Simulation summary

Nb5P3N (space group P63/mcm) by DFT (r2SCAN) → ρ 7.48 g/cm^3, energy relative to competing phases 167 meV per atom, cohesive energy (E_coh) 6.17 eV atom⁻¹, density of states at the Fermi energy 0.45 per eV per atom
Na₂PtSe₂ (space group C2/m) by r2SCAN+rVV10 → ρ 5.87 g/cm^3, energy relative to competing phases -25 meV per atom, cohesive energy (E_coh) 3.70 eV atom⁻¹
KBaRuO4 (space group Cmcm) by DFT (r2SCAN) → ρ 5.50 g/cm^3, energy relative to competing phases 16 meV per atom, cohesive energy (E_coh) 4.84 eV atom⁻¹
TiNiP (space group P6̄2m) by DFT (r2SCAN) → ρ 6.15 g/cm^3, energy relative to competing phases 41 meV per atom, cohesive energy (E_coh) 5.33 eV atom⁻¹, density of states at the Fermi energy 0.57 per eV per atom
YbGa₄ (space group C2/m) by DFT (r2SCAN) → ρ 7.76 g/cm^3, energy relative to competing phases -7 meV per atom, cohesive energy (E_coh) 3.10 eV atom⁻¹, density of states at the Fermi energy 0.24 per eV per atom
CsFe₂OCl₅ (space group P4/mmm) by r2SCAN+U+rVV10 → ρ 3.48 g/cm^3, energy relative to competing phases 144 meV per atom
rock-salt KF by r2SCAN+rVV10 → ρ 2.62 g/cm^3, energy relative to competing phases -562 meV per atom, cohesive energy (E_coh) 3.87 eV atom⁻¹; vs experiment: density 2.5257 g/cm³ (NaCl structure, 295 K), cohesive energy 3.81 eV per atom
VOBr (space group Pmmn) by DFT (r2SCAN) → ρ 4.36 g/cm^3, energy relative to competing phases 10 meV per atom, cohesive energy (E_coh) 4.94 eV atom⁻¹; vs experiment: density 4.53 g/cm³ (X-ray density)
CaTaS3 (space group Cmcm) by DFT (r2SCAN) → ρ 4.99 g/cm^3, cohesive energy (E_coh) 5.23 eV atom⁻¹, density of states at the Fermi energy 0.261 per eV per atom
NaFeS2 (space group Pna21) by DFT (r2SCAN) → ρ 2.58 g/cm^3, energy relative to competing phases -2 meV per atom, cohesive energy (E_coh) 3.82 eV atom⁻¹
LuAsTe (space group P4/nmm) by r2SCAN+rVV10 → ρ 8.79 g/cm^3, energy relative to competing phases 32 meV per atom, cohesive energy (E_coh) 4.58 eV atom⁻¹, density of states at the Fermi energy 0.33 per eV per atom
ScNbIn₂ (space group P4/mmm) by DFT (r2SCAN) → ρ 7.40 g/cm^3, cohesive energy (E_coh) 4.11 eV atom⁻¹, density of states at the Fermi energy 0.349 per eV per atom